DFT results

| formula | system | method | remark | shortest O–Ta bond length [Å] | longest O-Ta bond distance [Å] | substrate–adsorbate bond distance d(O–Al) [Å] |
|---|---|---|---|---|---|---|
| a-Ta2O5 (4.7 OH/nm²) | surface O atom (bonded to 2 Ta, and to Al of the adsorbate; 1.9 Å below the adsorbate-free surface's top heavy atom) beside the adsorbed product of the step O-H* + AlMe2Cl → O-AlMeCl* + CH4, adsorbed at a surface density of 0.79 × 10¹⁴ per cm² | r2SCAN+rVV10 | one small patch, and a learned potential made the glass; the surface is metastable, as it has a lower form; the product may have lower forms | 2.00 | 2.02 | 1.90 |